DFT results

| Crystal | Space group | Case | expt. | Theory | Remark | Result |
|---|---|---|---|---|---|---|
| rhombohedral lithium bismuth titanium oxide LiBiTi2O6 | R3 | - | - | HSE03 | - | theoretical electronic band gap 3.79 eV |
| monoclinic ordered In0.75Al0.25As | Cm | - | - | SCAN | - | theoretical electronic band gap 0.45 eV |
| ILuPTl | - | isolated sheet, two layers, turned 180°, Tl over Lu | - | rVV10 | doubtful | electron affinity 4.06 eV |
| rhombohedral ordered Al0.5In0.5N | R-3m | - | Al0.5In0.5N (alloy, wurtzite, P63mc): optical gap = 2.56 eV (film, sputtered on sapphire, degenerate n-type 10^20-10^21 cm-3, Burstein-Moss shifted) | HSEsol | - | theoretical electronic band gap 2.79 eV |
| GaBP2 | P3m1 | - | - | WC | doubtful: the gap is so narrow that the bands may be inverted | conduction-band effective mass 0.32 m0 |
| SSeZr | - | isolated sheet, two layers, turned 180°, S over Se | - | r2SCAN+rVV10 | doubtful | IP 6.27 eV |
| rhombohedral BaCa2Cl2N2Sr | R3m | 1 + 1 superlattice | - | PBE | - | average volume per atom 22.3 Å³/atom |
| A15 SiV3 | - | - | - | PBEsol | doubtful | density of states N(E) averaged over approximately E_F ± 0.4 eV 1.156 states/eV per atom |
| Cu3TeSe | P4mm | 1 + 1 superlattice | - | PBE | - | E_form -0.07 eV/atom |
| monoclinic scandium gallium indium nitride ScGaInN3 | Pc | 2 + 2 superlattice | - | SevenNet-l3i5+D3(BJ) (machine-learned potential) | - | average volume per atom 13.8 Å³/atom |
| SnPbSeTe | P21/m | 2 + 2 superlattice | - | PBEsol | - | theoretical electronic band gap 0.00 eV |
| monoclinic GeNiPdSi | Pm | 2 + 2 superlattice | - | PBE | - | theoretical density 7.633 g/cm3; average nearest-neighbor distance 2.391 Å; unit cell dimension a 6.015 Å; unit-cell edge length b 3.498 Å; unit-cell parameter c 10.99 Å; angle β between the conventional lattice vectors a and c 90.03 ° |
| rhombohedral lanthanum yttrium aluminum oxide LaYAl2O6 | R-3 | 2 + 2 superlattice | - | SevenNet-0 (machine-learned potential) | - | E_form -3.32 eV/atom |
| hexagonal N2NbSeY | P-6m2 | - | - | PBEsol | - | E_form -1.42 eV/atom |
| indium selenide InSe | - | isolated sheet, two layers, turned 180°, Se over Se | - | PBE+D3(BJ) | - | electron affinity 4.53 eV |
| tungsten telluride WTe2 | - | isolated sheet, two layers, turned 180°, Te over a hollow | - | rev-vdW-DF2 | - | electron affinity 3.81 eV |
| monoclinic AsBr2PPd2 | P2_1 | - | - | HSEsol | - | theoretical electronic band gap 0.37 eV |
| tungsten sulfide WS2 | - | isolated sheet, two layers, parallel, S over S | - | PBE+D3(BJ) | - | theoretical direct band gap 1.907 eV |
| TaSeS | R3m | 4 + 4 superlattice | - | rev-vdW-DF2 | - | density of states N(E) averaged over approximately E_F ± 0.4 eV 0.531 states/eV per atom |
| Ga4N2PAs | Pm | - | - | rVV10 | - | theoretical electronic band gap 0.00 eV |
| tetragonal Ru2Co3Ni3 intermetallic | P-4m2 | - | - | PET-OMat-S (machine-learned potential) | - | E_form 0.16 eV/atom |
| trigonal HgSSeZn | P3m1 | 3 + 3 superlattice | - | MACE-MPA-0 (machine-learned potential) | - | E_form -0.42 eV/atom |
| Sb2Se3 | - | isolated sheet, two layers, turned 180°, Se over a deeper Se | - | PBE0@PBE | - | electron affinity 4.49 eV |
| Bi3N4 | - | sheet | - | LDA | - | workfunction 6.54 eV |
| trigonal CNTaV | P3m1 | - | - | r2SCAN | - | theoretical density 10.61 g/cm3; average nearest-neighbor distance 2.141 Å; unit cell dimension a 2.907 Å; unit-cell parameter c 5.513 Å; avg. distance from V to its 6 NNs 2.124 Å |
| monoclinic Ge2SSe2Sn2Te | Pm | 1 + 1 superlattice | - | MS2 | doubtful: it includes the strain energy of another functional's geometry | E_form -0.27 eV/atom |
| molybdenum sulfide MoS2 | - | isolated sheet, two layers, turned 180°, S over Mo | - | optB88-vdW | - | electron affinity 4.48 eV |
| tetragonal strontium scandium silicide SrScSi4 | I-4m2 | - | - | PBEsol | - | density of states N(E) averaged over approximately E_F ± 0.4 eV 0.376 states/eV per atom |
| trigonal ordered Al0.5Ga0.5N | P3m1 | 1 + 1 superlattice | - | GW (G0W0 from PBE) | - | theoretical electronic band gap 3.87 eV |
| PbSe | - | sheet, two layers, parallel, Pb over a hollow | - | rev-vdW-DF2 | - | unit cell dimension a 4.116 Å; average nearest-neighbor distance 2.831 Å; geometric thickness (center to center of the outermost atoms) 5.735 Å; centre-to-centre interlayer spacing 4.197 Å |
| BiSb | P21/m | 2 + 2 superlattice | - | PBE | - | average volume per atom 34.6 Å³/atom |
| monoclinic C2GeSi4Sn | Pm | 2 + 2 superlattice | - | HSE03 | - | theoretical electronic band gap 0.64 eV |